{"formula": "monoclinic HfO2", "case": "pair made of a nitrogen interstitial defect and a nitrogen interstitial defect, C_i configuration in charge state +4", "xc": "r2SCAN", "average distance between the other nitrogen atom of the defect pair and 2 neighboring oxygen atoms [Å]": 1.415, "⟨d(N–O)⟩ over 2 O neighbors of one of the defect's two N atoms [Å]": 1.415, "net spin magnetic moment [μ_B]": 0}